Computed values

1. SrAl2S2Se2 in Cccm: HSE12 computed min. direct gap 4.737 eV
2. Ni₂AgZn intermetallic in P4/mmm: HSE03 V/N 12.9 Å3/atom